Calculated properties

| Formula | Space group | Case | Theory | Calculated band gap [eV] |
|---|---|---|---|---|
| Pt2IrS6 | C2/m | - | HSE06+D3(BJ) | 0.00 |
| CuAgBaSeS | C2/m | - | DD-RSH-CAM | 2.45 |
| Al4CuIr5 | P4/mmm | (110) facet, 8.4 Å slab | LDA | 0.00 |
| Pt3CoFe4 | I4/mmm | - | HISS | 0.00 |
| Ta4MoVC6 | C2/m | (100) surface, 9.3 Å film | SG4 | 0.00 |
| Ti3TeSe2 | C2/m | - | LDA | 0.00 |
| HgAg2SiSe3Te | Cm | (010) facet, 12.5 Å slab | HSE06 | 1.59 |
| MgCdSSe | P4/mmm | (110) surface, 16.3 Å film | HISS | 1.20 |